Simulation summary

With r2SCAN, we obtain for substitutional Al on Mo sites at the (112)[1-10] symmetric tilt grain boundary of C11b-MoSi2 (substituting on the most compressed Mo site, one solute atom per 0.82 nm²) (remark: not checked against measurements; the solute relaxes over 1 Å off that site) a solute segregation energy, referenced to a substitutional site in bulk MoSi2 (negative values favour segregation) of -0.79 eV. With r2SCAN, we obtain for substitutional Cu on Si sites at the MoSi2(110)/TiN(111) interface (tetragonal MoSi2, Ti-terminated TiN) (substituting on the most compressed Si site, one solute atom per 0.71 nm², matched at 4:9 surface cells, rotated by 0.1°, TiN strained by 0.9% and 0.6%) (remark: not checked against measurements; an idealized interface, with no sites tried inside the TiN) a solute segregation energy, referenced to a substitutional site in bulk MoSi2 (negative values favour segregation) of -0.66 eV. Calculations on Cl substituting for Mo at the coincidence interface of tetragonal MoSi2(110) with β-Si3N4(0001) (one solute atom per 0.53 nm², matched at 3:1 surface cells, rotated by 29.9°, Si3N4 strained by 3.1% and 2.8%) with RPBE (remark: not checked against measurements; an idealized interface, with no sites tried inside the Si3N4) yield an energy of the solute at its most stable segregation site minus that on a substitutional site in bulk MoSi2 of -5.33 eV. With r2SCAN, we obtain for B substituting for Si at the coincidence interface of tetragonal MoSi2(110) with Si-terminated 3C-SiC(111) (substituting on the most compressed Si site, one solute atom per 0.71 nm², matched at 4:9 surface cells, rotated by 0.1°, SiC strained by -2% and -2.3%) (remark: not checked against measurements; an idealized interface, with no sites tried inside the SiC) a solute segregation energy, referenced to a substitutional site in bulk MoSi2 (negative values favour segregation) of 0.10 eV. Calculations on Cl substituting for Mo at the coincidence interface of tetragonal MoSi2(110) with Ti(0001) (one solute atom per 0.71 nm², matched at 4:9 surface cells, rotated by 0.1°, Ti strained by 2.8% and 2.5%) with r2SCAN (remark: not checked against measurements; an idealized interface, with no sites tried inside the Ti) yield an energy of the solute at its most stable segregation site minus that on a substitutional site in bulk MoSi2 of -4.59 eV. Calculations on Mo substituting for Si at the coincidence interface of tetragonal MoSi2(110) with N-terminated WC-type TaN(0001) (one antisite atom per 0.71 nm², matched at 4:9 surface cells, rotated by 0.1°, TaN strained by 2.8% and 2.5%) with PBEsol (remark: not checked against measurements; an idealized interface, with no sites tried inside the TaN) yield an energy of the solute at its most stable segregation site minus that on a substitutional site in bulk MoSi2 of -3.45 eV. Calculations on Cl substituting for Si at the metastable form of the coincidence interface of tetragonal MoSi2(110) with O-terminated α-quartz SiO2(0001) (substituting on the most open Si site, one solute atom per 1.59 nm², matched at 9:7 surface cells, rotated by 19°, SiO2 strained by 4.4% and 4%) with r2SCAN (remark: not checked against measurements; an idealized interface, with no sites tried inside the SiO2; the partner has distorted; the clean interface may be only metastable; the host has moments that may be an artifact; the solute relaxes over 1 Å off that site) yield a solute segregation energy, referenced to a substitutional site in bulk MoSi2 (negative values favour segregation) of -4.09 eV.